First-principles data

formula & space group & system & functional & remark & atomic volume [Å3/atom] \\
\hline
antiperovskite Cr₃NPt & - & - & HSE06 hybrid DFT & not the ground state; doubtful & 10.9 \\
ordered Ga₀.₇₅Al₀.₂₅P₀.₂₅As₀.₇₅ & No. 25 & - & BEEF-vdW & - & 23.2 \\
potassium hexafluoroantimonate & No. 148 & - & LAK & - & 14.0 \\
As₂SSc₃ & No. 71 & - & PET-MAD-S 1.6 (machine-learned potential) & - & 19.6 \\
LuNi₂Sb₂Y & No. 115 & 2 + 2 superlattice & PET-OMat-S (machine-learned potential) & - & 20.9 \\
CuGa₂PdTi₂ & No. 187 & - & SCAN & - & 14.6 \\
TaNb3AsBi3 & Pmm2 & - & HISS+SOC & - & 21.0 \\
IrNiPt₂Ta₂Zn₂ & No. 21 & +0.8% biaxial strain in the (001) plane & DFT (PBEsol) & - & 14.6 \\